Calculated properties

| crystal | case | theory | remark | log10(k_Eyring/s⁻¹) per bond at 80 °C with 1 mol/L etchant | log10(k_Eyring/s⁻¹) per bond at 160 °C with 1 mol/L etchant |
|---|---|---|---|---|---|
| H3O⁺-mediated Al–O bond hydrolysis in Al(OH)F(H2O)–OAl(OH)2(H2O) (Al2O3 cluster model) in aqueous solution | 3 more waters included explicitly, 1 mol dm⁻³ etchant, proceeds by hydrolysis | LC-ωPBE-D3(BJ)/SMD//B3LYP-D4 | this method missed its lab check; the change with temperature is unreliable; the metal has fewer neighbors than in many solids, so may react far more easily than its film; the metal may hold too few waters; ωB97M-V's barriers on metals are below measured ones; forms with a further bridge, which can be much lower, were left out | 3.5 | 4.8 |